gas-phase reaction CH3C(CH2)NCH2 → CH2CNCH2 + CH3
functional: ωB97M(2)//PBE0-D3(BJ)
remark: not checked against measurements
298 K enthalpy of reaction: 376.0 kJ/mol

a free-standing (100) film of 2 cation layers cut from polar orthorhombic (Pca21) HfO2, polar axis c, with 2 H2O taken up on each face per 25 Å² cell
functional: HSE06 on r2SCAN+rVV10 geometries
remark: not checked against measurements; sensitive to the arrangement of H
absolute value of the vacuum-level discontinuity across the film: 0.00 eV

non-crystalline In–Ga–Zn oxide with [In]:[Ga]:[Zn] = 4:2:3, O atom (bonded to 1 In, 1 Ga and 1 Zn at 1.95 to 2.10 Å), undefected host, quenched structure no. 2
functional: HSE06 on r2SCAN geometries
remark: such values missed their lab check; a learned potential made the glass
¹⁷O C_Q: 5.39 MHz

non-crystalline In–Ga–Zn oxide with [In]:[Ga]:[Zn] = 2:1:2, O atom (bonded to 2 In and 2 Zn; 3.43 Å from the defect) at interstitial H (charge +1; as a hydroxyl; nearest metals Zn at 2.4 Å, Zn at 2.5 Å, In at 2.8 Å, Ga at 3.0 Å and In at 3.1 Å)
functional: LAK on r2SCAN geometries
remark: such values missed their lab check; a learned potential made the glass
¹⁷O C_Q: 2.69 MHz

amorphous InGaZnO4, 11 O atoms (those within 4 Å of the defect) at an O vacancy (charge +2; the missing O was bonded to 1 In, 1 Ga and 1 Zn; nearest metals Zn at 2.0 Å, Ga at 2.3 Å, In at 2.5 Å, Ga at 3.1 Å and Ga at 3.3 Å)
functional: r²SCAN
remark: not checked against measurements; a learned potential made the glass; without the cell's charged background, about 0.2 eV higher per unit of positive charge
mean O 1s ΔBE (initial state, same atoms, defective minus defect-free): 0.41 eV

non-crystalline In–Ga–Zn oxide with [In]:[Ga]:[Zn] = 1:1:2, O atom (bonded to 2 In and 2 Zn; 3.18 Å from the defect) at interstitial H (charge +1; as a hydroxyl; nearest metals Zn at 2.2 Å, Zn at 2.4 Å, Zn at 2.5 Å, Ga at 2.5 Å and In at 2.7 Å)
functional: r²SCAN
remark: such values missed their lab check; a learned potential made the glass
¹⁷O C_Q: 1.82 MHz
electric field gradient asymmetry parameter: 0.42

1,2,4-triazole adsorbed on Ru(0001), with a full layer of H in fcc hollows, molecular adsorption, coverage 0.99 nm⁻²
functional: r2SCAN+rVV10
remark: not checked against measurements
adsorption energy (negative if bound): -0.46 eV

gaseous Ru(NMe2), name: (dimethylamido)ruthenium
functional: ωB97M-V//ωB97X-D3(BJ)
remark: spin-contaminated
energy of the relaxed anion relative to the anion at the neutral geometry: -0.03 eV

2H-AlN, nitrogen vacancy adjacent to a zinc atom occupying an aluminum lattice site, most stable configuration of each charge state
functional: DD-r2SCAN
remark: not checked against measurements
minimum principal component of the elastic dipole tensor for q = 0 (positive = expansive): 0.1 eV
median of the three elastic dipole tensor eigenvalues for the defect with charge 0 (positive when the crystal tends to expand): 1.6 eV
elastic dipole tensor, max. principal value (q = 0, > 0 for expansion): 2.3 eV

polar orthorhombic (Pca21) ZrO2 with Sr on 6.25% of the cation sites and compensating vacancies on 3.12% of the O sites, (001) film at 0% biaxial strain, one quasi-random Zr30Sr2O62 cell
functional: LDA
remark: not checked against measurements
cell length a: 5.233 Å
unit-cell edge b: 5.022 Å
c lattice parameter: 5.081 Å

second intermediate in the aqueous cleavage of the P-O bond of PO(OH)2-OSi(OH)3 (a cluster model of phosphosilicate glass) by HF with H3O⁺, 3 further explicit waters, etchant at 1 mol/L, its parts already together, associative path; at this point: adduct
functional: ωB97M-V/SMD//B3LYP-D4
P–O(leaving group) Wiberg bond index: 0.52
partial charge on the central P from IAO population analysis: 2.25 e
IAO-derived partial atomic charge on the O being displaced: -0.99 e
Wiberg bond order of the new P–F bond: 0.50

gas-phase dissociative electron attachment e⁻ + Ti(SiMe3)Cl3 → Ti(SiMe3)Cl2⁻ + Cl
functional: ωB97M-V//ωB97X-D3(BJ)
remark: not checked against measurements
E_th (thermochemical, 0 K): 2.37 eV